First-principles data

NiFe5C2 in C2 | DFT (PBEsol) | net magnetic moment: 1.08 μB per atom
HfVTe4 in P2/m, sheet, 2 layers | DFT-LDA | work function: 5.08 eV